surface reaction SiH<sub>3</sub>CH<sub>3</sub>(a) → CH<sub>3</sub>(a) + SiH<sub>3</sub>(a) over Si-terminated PtSi(011) (axes b < a < c); optB88-vdW//rev-vdW-DF2 (remark: the same calculation in rev-vdW-DF2 missed its lab check); activation barrier from the adsorbed reactant: 1.33 eV; energy of the transition state relative to the gas-phase reactant: 0.95 eV
elementary step Ni(C<sub>2</sub>H<sub>4</sub>)Cl* → NiCl* + C<sub>2</sub>H<sub>4</sub>* on NiAl(110) with mixed Al/Ni termination; r2SCAN+rVV10//rev-vdW-DF2 (remark: the same calculation in rev-vdW-DF2 missed its lab check; only an estimate, as no saddle converged); activation barrier from the adsorbed reactant: 1.08 eV
the reaction SiCl2CH3* → CH3* + SiCl2* on Ir(111); rev-vdW-DF2 (remark: this method missed its lab check); activation barrier from the adsorbed reactant: 0.62 eV
elementary step CH<sub>3</sub>CH<sub>2</sub>C* + * → CH<sub>3</sub>CHC* + H* on Al<sub>3</sub>Ti(110) with Al termination; optB88-vdW//rev-vdW-DF2 (remark: the same calculation in rev-vdW-DF2 missed its lab check); activation barrier from the adsorbed reactant: 0.62 eV
the reaction HCOOH* → COOH* + H* on Rh(111); rev-vdW-DF2 (remark: this method missed its lab check; the saddle is mainly another motion than the bond's breaking); activation barrier from the adsorbed reactant: 0.46 eV; energy of the transition state relative to the gas-phase reactant: -0.28 eV
the reaction CH3CH(CH3)NCHCH* → CH3CH(CH3)N* + C2H2* on Ni/Si-terminated NiSi(111); optB88-vdW//rev-vdW-DF2 (remark: the same calculation in rev-vdW-DF2 missed its lab check; the surface itself rearranges); activation barrier from the adsorbed reactant: 1.35 eV
CHCHCHCHCC* → CHCCHCHCC* + H* on Mo(110); rev-vdW-DF2 (remark: this method missed its lab check); activation barrier from the adsorbed reactant: 0.25 eV
elementary step Al(CH<sub>3</sub>)ClF* → AlClF* + CH<sub>3</sub>* on IrAl(110) with mixed Al/Ir termination; r2SCAN+rVV10//rev-vdW-DF2 (remark: the same calculation in rev-vdW-DF2 missed its lab check; an earlier saddle may be higher); activation barrier from the adsorbed reactant: 0.36 eV; energy of the transition state relative to the gas-phase reactant: -1.99 eV
the reaction SiI3OH* → SiI3* + OH* on Si-terminated tetragonal MoSi2(112); r2SCAN+rVV10//rev-vdW-DF2 (remark: the same calculation in rev-vdW-DF2 missed its lab check; only an estimate, as no saddle converged; further bonds break past the saddle); activation barrier from the adsorbed reactant: 0.36 eV; energy of the transition state relative to the gas-phase reactant: -0.53 eV
CH<sub>3</sub>F* decomposition to CH<sub>3</sub>* + F* over Mo/N-terminated β-Mo<sub>2</sub>N(001); rev-vdW-DF2 (remark: this method missed its lab check); activation barrier from the adsorbed reactant: 0.69 eV; energy of the transition state relative to the gas-phase reactant: 0.21 eV
reaction SiH2Cl2* → SiH2Cl* + Cl* on Si-terminated CoSi2(111) precovered with 6.3 CH2CHCH2 per nm², 1.12 nm² cell; r2SCAN+rVV10//rev-vdW-DF2 (remark: the same calculation in rev-vdW-DF2 missed its lab check on clean surfaces' barriers; the surface itself rearranges; the layer rearranges into a higher form than its reference, and a lower one may exist; the search may have missed a lower arrangement of the layer; only an estimate, as no saddle converged); activation barrier from the adsorbed reactant: 7.44 eV; reverse activation barrier from the separately adsorbed products: 6.58 eV
Co(CH<sub>2</sub>CHCH<sub>2</sub>)(CO)<sub>2</sub>* fragmentation step giving Co(CO)<sub>2</sub>* + CH<sub>2</sub>CHCH<sub>2</sub>* on an Co(0001) slab; RPBE//rev-vdW-DF2; activation barrier from the adsorbed reactant: 0.69 eV